Calculated properties

At the r2SCAN level, ZnSe (F-43m) with Br on 1.56% of the Se sites (3.4×10²⁰ cm⁻³) (periodic array of neutral dopants, at the undoped r2SCAN lattice, no spin-orbit coupling) (remark: not checked against measurements) shows an EF − EC (rigid-band approximation, undoped host at the same electron concentration) of 0.876 eV and a DOS at the Fermi level in the rigid-band approximation (undoped host, same electron density) of 8.8e+20 per eV per cm³.
According to rev-vdW-DF2, the band of the N-H stretch of weakly hydrogen-bonded NH bonded to two Si (one mode per cell) at the reacting site after the step N-H* + N-HfCl3* → (N)2HfCl2* + HCl (earlier: HfCl4 binds at N-H and loses Cl as HCl) on (0001) surface of β-Si3N4 bearing 6.0 NH2 and 6.0 NH per square nanometer (supercell cross-section 1.5 nm²) (remark: such values missed their lab check in r2SCAN+rVV10; the product may have lower forms) has a harmonic vibrational frequency of 3327 cm-1.
At the HISS level, Si on Ga's site with added H near the interface of pseudomorphic Al0.25Ga0.75N on GaN(0001) (4.2 Å into the Al0.25Ga0.75N from interface 1, the Ga face, (0001), of GaN against Al0.25Ga0.75N) (remark: one site in one model; the passivant doesn't stay bonded at the defect; its depth differs with its charge; not checked against measurements) shows a H BE w.r.t. isolated atom (Fermi level at GaN VB maximum, positive = bound) of 3.28 eV and a binding energy relative to an isolated H atom with the Fermi level at midgap of GaN (positive = bound) of 1.25 eV.
According to r2SCAN, diffusion of the interstitial C along the coincidence interface of NiAl(110) with O-terminated α-quartz SiO2(0001) (15:8 surface unit cells, twist angle 30°, in-plane strain in SiO2 of 2.9% and 0.8%) (remark: this method missed its lab check; an idealized interface; some host atoms leave their sites in the lowest form) has a barrier height for diffusive migration along [001] of 1.51 eV, a barrier height for diffusive migration along [1-10] of 1.51 eV, a minimum migration barrier over directions, relative to the bulk value of 1.08 eV and a migration barrier in the easiest direction minus the bulk's, plus the segregation energy of -1.37 eV.
According to r2SCAN+rVV10, pyridine adsorbed on GaN(10-10), with one OH on each top Ga and one H on each top N (associative (non-dissociative) adsorption at 1.01 nm⁻²) (remark: not checked against measurements) has an energy of adsorption, negative when adsorption is favorable of -0.66 eV.
According to rev-vdW-DF2 with HSE06 band edges, C_Se in ordered Mg0.125Zn0.875Se (F-43m, no. 216) (ordered alloy, 16e Wyckoff site, Zn3Mg1 coordination, average bond length 2.47 Å, chemical potentials of the pure elements) (remark: not checked against measurements) has an E_form (EF at midgap) of 5.06 eV and a stable charge state q at midgap EF of -1 e.
According to r2SCAN ΔSCF on r2SCAN+rVV10 geometries, a surface Ti atom (bonded to 5 N, and to O of the adsorbate; 0.1 Å below the adsorbate-free surface's top heavy atom; one of 3 alike) beside intact adsorbed Si(nPr)(OMe)3 on bare TiN(100) (coverage 0.56 per nm²) (remark: its lab check passed, but had no case like this; its calibration, in a metal, may not carry over) has a Ti 2p3/2 binding energy (referenced to the Fermi level, calibrated to one measured line) of 454.90 eV.
According to RPBE//r2SCAN+rVV10, the ligand transfer F* + SiF2Cl2 → Cl* + SiF3Cl, which hands Cl to a top Hf atom (originally bonded to 5 F and 3 O) on fluorinated monoclinic HfO2(-111), with 18.3 F per nm² (1.31 nm² cell) (remark: not checked against measurements; other bonds change too; the product has a lower form; the starting site has a lower form; the surface is metastable, as it has a lower form) has an energy change of reaction, separated reactants to products after desorption of 1.11 eV and an E_des of the gaseous product of -0.18 eV.
According to r2SCAN, a Ga atom (bonded to 5 O; 3.68 Å from the defect) at an O vacancy (charge 0; the missing O was bonded to 2 Ga and 1 Zn; nearest metals Zn at 1.6 Å, Ga at 1.7 Å, Ga at 2.3 Å, Ga at 2.8 Å and Zn at 3.7 Å) in amorphous In-Ga-Zn oxide (In:Ga:Zn = 1:2:1) (remark: such values missed their lab check; a learned potential made the glass) has a C_Q(⁷¹Ga) of -11.5 MHz and a quadrupolar asymmetry parameter ηQ of 0.73.
According to r2SCAN, vacancy-mediated Au diffusion in hafnium(IV) carbide (Fm-3m, no. 225) (on the C sublattice, in a pair with one C vacancy) (remark: not checked against measurements) has a vacancy–solute binding energy, positive for attraction of 0.15 eV.
At the rev-vdW-DF2 on r2SCAN+rVV10 geometries level, the reaction Si-Si + CH3OH → Si-OCH3 + H-Si of one molecule with one Si-Si bond in hydrogenated amorphous silicon, with 10% H (modelled as H12Si108) (at one 2.38 Å bond picked as typical, with the attacked Si bonded to 4 Si, and the leaving Si to 4 Si at angles of 96°, 110° and 131° to the bond) (remark: not checked against measurements; a learned potential made the glass; some cells of the glass have a lower form) shows an energy of the pre-reaction complex relative to the gas-phase molecule and the bare glass of -0.04 eV.
At the r2SCAN+rVV10 level, the band of the Si-H stretch of SiH bonded to three Si (one mode per cell) at the reacting site before the step Cl* + H* → HCl(g) (at the two atoms of one dimer (Si-Cl and Si-H)) on 2×1 Si(001) surface (clean except at the reaction site) (supercell cross-section 2.4 nm²) (remark: not checked against measurements) shows an infrared intensity per cell for polarization perpendicular to the surface of 12 km/mol.
At the DD-r2SCAN level, Ir on Al's site in wurtzite AlN (P63mc) (net spin 1 μB at charge -3 and 0 μB at charge -4) (remark: an unsure charge correction; such values missed their lab check) shows a photoluminescence linewidth at 0 K for recombination of a valence-band hole with the defect in charge state -4 of 0.43 eV.
At the r2SCAN level, the 13 non-hydroxyl O atoms (those within 4 Å of the defect) at interstitial H (charge -1; as a hydroxyl; nearest metals Ga at 2.4 Å, Ga at 2.7 Å, In at 2.7 Å, Ga at 2.8 Å and In at 3.2 Å) in amorphous In-Ga oxide (In:Ga = 1:5) (remark: not checked against measurements; a learned potential made the glass; it may ionize in a larger cell; metals trap two of the electrons, and in HSE06 such forms are almost never as stable as charge +1; without the cell's charged background, about 0.2 eV higher per unit of positive charge) shows an average initial-state O 1s core-level binding energy shift relative to the same atoms in the defect-free structure of -0.18 eV.
According to r2SCAN+rVV10, the band of the O-H stretch of weakly hydrogen-bonded OH bonded to Si (the lower in wavenumber of 2 such; 4 modes per cell) at the reacting site before the step O-H* + MoOCl4 → O-MoOCl3* + HCl on α-cristobalite SiO2(101) with 4.9 single silanols per nm² (1.6 nm² cell) (remark: not checked against measurements) has an infrared intensity per cell for polarization perpendicular to the surface of 71 km/mol.
At the RPBE//rev-vdW-DF2 level, the reaction TaCp(CO)3* → Ta(CO)3* + (Cp)* on N-terminated ε-TaN(10-11) shows an activation energy (Ea) relative to the adsorbed reactant state of 0.13 eV.